Compound & Symmetry & System & Functional & Electron mass in HSE06, in the lightest direction [mₑ] & Electron mass in HSE06, in the heaviest direction [mₑ] & Density-of-states mass of the electrons in HSE06 [mₑ] & Assured density-of-states mass of the electrons in HSE06 [mₑ] & Complexity factor of the electrons in HSE06 & Assured complexity factor of the electrons in HSE06 \\
\hline
MgAl3Te4I & R3m & carriers: electrons & a calculation of masses (PBEsol's bands fitted to HSE06's, with spin-orbit coupling) & 0.28 & 4.25 & 1.95 & 1.95 & 10.4 & 10.4 \\
CaB3C4N & Pmm2 & carriers: electrons & a calculation of masses (PBEsol's bands fitted to HSE06's, without spin-orbit coupling) & 0.18 & 2.03 & 1.16 & 1.16 & 4.5 & 4.5 \\